Calculated properties

Within transition-state theory on r2SCAN+rVV10, the reaction Mo(C6H6)2 → Mo(C6H6)* + C6H6* at a full inhibitor layer of butanethiol (bound by BuSH → C4H9S* + ½ H2; 6.1 per nm²), less one molecule per cell, on bare W(110) surface (1.48 nm² slab cell, gas phase at 10 Pa) (remark: not checked against measurements; a structure isn't fully relaxed; from a constrained structure, not a true saddle; the final products' energy is unknown; the inhibitors move aside, over an unknown barrier; the reference layer relaxed to a lower form; the top may be a constrained point on the way into the layer; with estimated vibrations) is found to have a log10 of the net turnover frequency in s⁻¹ at 150 °C, neglecting competing reactions of -52.9, a log10 of the net turnover frequency in s⁻¹ at 250 °C, neglecting competing reactions of -42.9 and a log10 of the net turnover frequency in s⁻¹ at 350 °C, neglecting competing reactions of -36.1.

The reaction O-H* + Hf(NO3)4 → O-Hf(NO3)3* + HNO3 at a full inhibitor layer of aniline (bound by aniline + OH* → C6H6N* + H2O; 4.2 per nm²) on amorphous HfO2 with 6.7 OH per nm² (1.19 nm² cell, gas at 10 Pa) was studied in transition-state theory on HSE06-D3(BJ)//r2SCAN+rVV10 (remark: not checked against measurements; a surface atom is drawn up, over an unknown barrier; from a constrained structure, not a true saddle; its electronic state is in doubt; one patch of a glass that a learned potential made; the top may be a constrained point on the way into the layer; with estimated vibrations), where its log10 of the net turnover frequency in s⁻¹ at 150 °C, neglecting competing reactions equals -30.5, its log10 of the net turnover frequency in s⁻¹ at 250 °C, neglecting competing reactions equals -25.4 and its log10 of the net turnover frequency in s⁻¹ at 350 °C, neglecting competing reactions equals -21.9.

The reaction MoF6 → MoF5* + F* at a full inhibitor layer of butylphosphonic acid (bound by BuPO3H2 + OH* → PC4H10O3* + H2O; 5.4 per nm²), less one molecule per cell, on amorphous Al2O3 with 7.2 OH per nm² (1.11 nm² cell, gas at 10 Pa) was studied in transition-state theory on r2SCAN+rVV10 (remark: not checked against measurements; a higher saddle may lie on the way; an unconfirmed saddle; one patch of a glass that a learned potential made; the product can fall back, so it assumes a further step that takes 1 s; the reference layer relaxed to a lower form; the slab has a lower form; with estimated vibrations), where its log10 of the net turnover frequency in s⁻¹ at 250 °C, neglecting competing reactions equals -1.9.

The reaction MoO2Cl2 → MoOCl2* + O* at a full inhibitor layer of butanal (bound by butanal → C4H7O* + ½ H2; 3.8 per nm²) on bare Ru(0001) surface (1.57 nm² slab cell, gas phase at 10 Pa) was studied in transition-state theory on optB88-vdW//r2SCAN+rVV10 (remark: not checked against measurements; a higher saddle may lie on the way; an unconfirmed saddle; the inhibitors move aside, over an unknown barrier; the product can fall back, so it assumes a further step that takes 1 s; with estimated vibrations), where its log10 of the net turnover frequency in s⁻¹ at 250 °C, neglecting competing reactions equals -0.4, its log10 of the net turnover frequency in s⁻¹ at 400 °C, neglecting competing reactions equals -3.1 and its log10 of the net turnover frequency in s⁻¹ at 550 °C, neglecting competing reactions equals -5.0.